Computed values

| formula | space group | case | functional | lattice thermal conductivity (a) [W/(m K)] | lattice thermal conductivity (b) [W/(m K)] | lattice thermal conductivity (c) [W/(m K)] |
|---|---|---|---|---|---|---|
| Ca3P2 | C2/m | at 600 K | r2SCAN+rVV10 | 1.5 | 1.5 | 1.5 |